Computed values

Ga₄Cu₃ScY₂ (P4̄m2, no. 115) was studied in r²SCAN, where its calculated electronic band gap equals 0.00 eV.
C₈H₁₆HgN₆S₂ (C2/c, no. 15) was studied in HSE06, where its calculated electronic band gap equals 4.78 eV.
Cr₃RbO₈ (C2/m, no. 12) was studied in HSE06, where its calculated electronic band gap equals 3.14 eV.
Within HSE06, C12H12N4O2S (P-1) is found to have a calculated electronic band gap of 2.98 eV.
PdY₄TeSe₂ (P2/m, no. 10) was studied in HSE06, where its calculated electronic band gap equals 0.00 eV.
FrTi2Br7 (P21/m) was studied in HSE06, where its calculated electronic band gap equals 2.71 eV.
Within HSE06, KClF6 (R-3) is found to have a calculated electronic band gap of 4.49 eV.
Within HSE06, FrRb2As (Cmcm) is found to have a calculated electronic band gap of 0.00 eV.